Hf2Se3 (P-31c), neutral interstitial Hf (Hf_i), 40-site supercell
functional: DFT-PBEsol
density of states within about 0.4 eV of the Fermi level: 0.487 states/eV per atom